Computed values

## monoclinic ordered Sn$_{0.125}$Ge$_{0.125}$Si$_{0.75}$ in C2, ordered I$\bar{4}$ structure
DFT-PBEsol results
atomic volume: 21.9 A^3/atom